[r2SCAN] Nb2MoGe6(001) [C222], 6.7 Å film: mean distance to the closest neighbouring atom = 2.616 angstrom, z_max − z_min of the slab's atomic positions = 4.688 angstrom, minimum nearest-neighbour distance = 2.586 angstrom
[HSE06] Ca2AsI(11-20) [R-3m], 4.3 Å film: mean distance to the closest neighbouring atom = 2.872 angstrom, z_max − z_min of the slab's atomic positions = 2.604 angstrom, minimum nearest-neighbour distance = 2.785 angstrom
[r2SCAN] Y5Cu4Ga(110) [P4/mmm], 9.7 Å film: mean distance to the closest neighbouring atom = 2.844 angstrom, z_max − z_min of the slab's atomic positions = 7.521 angstrom, minimum nearest-neighbour distance = 2.789 angstrom
[PBEsol] Ti5Sn, film with its surfaces parallel to the (100) planes, about 8 Å thick, with Nb for the outermost Ti: mean distance to the closest neighbouring atom = 2.785 angstrom, geometric thickness (center to center of the outermost atoms) = 6.557 angstrom, first-neighbor distance from a substitutional site to the film's host atoms = 2.726 angstrom